First-principles data

According to PBE+D3(BJ), ordered WS₁.₅Se₀.₅ in P3m1 ((0001) in-plane biaxial strain of -0.5%) has a lowest zone-centre optic mode frequency (negative when imaginary) of 28.89 cm^-1, an average ε_∞ of 12.05 and a long-wavelength index of refraction (isotropic average) of 3.471.

At the SevenNet-l3i5+D3(BJ) (machine-learned potential) level, B₄N₃P in P-6m2 (remark: doubtful: it relaxed to a cell whose proportions differ from the given one's by over 8%) shows a lowest zone-centre optic mode frequency (negative when imaginary) of 38.41 cm^-1.

At the GGA-PBE level, cubic Laves phase ScAl₂ (at p = 5 GPa) shows a lowest zone-centre optic mode frequency (negative when imaginary) of 163.7 cm^-1.

According to PET-OMat-S (machine-learned potential), MoPtNi in Imm2 has a lowest zone-centre optic mode frequency (negative when imaginary) of 130.0 cm^-1.

At the rVV10 level, CdI2-type magnesium iodide ((0001) biaxial strain, ε_∥ = +1.6%, ε_⊥ = 0) shows a lowest zone-centre optic mode frequency (negative when imaginary) of 60.59 cm^-1.

According to PET-OMat-S (machine-learned potential), YbMg2Sb2 in P-3m1 (+1.5% biaxial strain in the (0001) plane) (remark: doubtful: it relaxed to a cell whose proportions differ from the given one's by over 8%) has a lowest zone-centre optic mode frequency (negative when imaginary) of 83.05 cm^-1.

According to PET-MAD-S 1.6 (machine-learned potential), sodium yttrium fluoride (NaYF₄) in R-3m (uniaxially strained by +1.5% along [0001], zero transverse strain) has a lowest zone-centre optic mode frequency (negative when imaginary) of 110.1 cm^-1.

At the PET-OMat-S (machine-learned potential) level, In₂B₂P₃Sb in Amm2 (remark: doubtful: it relaxed to a cell whose proportions differ from the given one's by over 8%) shows a lowest zone-centre optic mode frequency (negative when imaginary) of 40.91 cm^-1.

At the PBE+D3 level, wurtzite InSb in P63mc shows a lowest zone-centre optic mode frequency (negative when imaginary) of 29.44 cm^-1.

According to SevenNet-0 (machine-learned potential), CrMoO6 in P4mm has a lowest zone-centre optic mode frequency (negative when imaginary) of -195.8 cm^-1.

According to PBE+D3(BJ), ordered W₀.₅Mo₀.₅S₂ in P-3m1 ((0001) biaxial strain, ε_∥ = +1%, ε_⊥ = 0) has a lowest zone-centre optic mode frequency (negative when imaginary) of 21.02 cm^-1, an average ε_∞ of 12.26 and a long-wavelength index of refraction (isotropic average) of 3.501.

At the MACE-MPA-0 (machine-learned potential) level, ordered W₀.₅Mo₀.₅O₃ in P4cc ((001) in-plane biaxial strain of -2.4%) shows a lowest zone-centre optic mode frequency (negative when imaginary) of -45.14 cm^-1.

At the PET-OMat-S (machine-learned potential) level, TaCr5N6 in Cm shows a lowest zone-centre optic mode frequency (negative when imaginary) of 132.6 cm^-1.

At the SevenNet-l3i5 (machine-learned potential) level, BaPbZrSnO6 in Pmm2 shows a lowest zone-centre optic mode frequency (negative when imaginary) of -60.75 cm^-1.

According to DFT-LDA, CoNiAl₂ in P4/mmm ((100) biaxial strain, ε_∥ = +2.4%, ε_⊥ = 0) has a lowest zone-centre optic mode frequency (negative when imaginary) of 171.3 cm^-1.

According to PBE+D3(BJ), CuAsBr₄ in C2/m has a lowest zone-centre optic mode frequency (negative when imaginary) of -41.05 cm^-1.